Calculated properties

formula  symmetry  method  formation energy [eV/atom]
Cs3NaPb4  Cmcm  r²SCAN  -0.40